## ScAu3 (P63/mmc), (0001) face, 4.8 Å thick layer
DFT (PBE) results
surface energy: 0.87 J/m²